According to detailed balance with unit sticking on optB88-vdW//rev-vdW-DF2, cyclic CH(SiH₃)CHCHCHCH adsorbed on the Si-terminated HfSi(210) surface (lattice parameters b < c < a) (remark: the same calculation in rev-vdW-DF2 missed its lab check on binding energies) has a log₁₀ of the desorption rate coefficient in s⁻¹ at 200 °C of -1.1, a log₁₀ of the desorption rate coefficient in s⁻¹ at 300 °C of 2.3 and a log₁₀ of the desorption rate coefficient in s⁻¹ at 400 °C of 4.7.